Zn4SeS3 (space group P-43m), interstitial Ag, an ordered alloy by HSE06 -> nearest-neighbor Ag-Zn distance (charge state +1) 2.60 angstrom, nearest-neighbor Ag-Se distance (charge state -1) 2.49 angstrom